Calculated properties

Pd$_6$Se [R$\bar{3}$m, No. 166] (-1% [1$\bar{1}$00] uniaxial strain) was studied in r2SCAN, where its E(ε) − E(0) equals 0.059 meV/atom and its uniaxial normal stress (compression negative) equals -0.219 GPa.
Within PET-OMat-S (machine-learned potential), ordered Cd$_{0.5}$Zn$_{0.5}$Te [R3m, No. 160] (-1% (0001) biaxial strain) is found to have an E(ε) − E(0) of 1.536 meV/atom and an average in-plane stress (tensile positive) of -0.759 GPa.
PuGa$_2$ [P6/mmm, No. 191] (+1.5% (11$\bar{2}$0) biaxial strain) was studied in SevenNet-l3i5 (machine-learned potential), where its E(ε) − E(0) equals 4.693 meV/atom and its average in-plane stress (tensile positive) equals 2.356 GPa.
Within MACE-MPA-0 (machine-learned potential), Ba$_3$Ga$_2$Ge$_2$ [Immm, No. 71] (-2.4% (001) biaxial strain) is found to have an E(ε) − E(0) of 7.780 meV/atom and an average in-plane stress (tensile positive) of -1.691 GPa.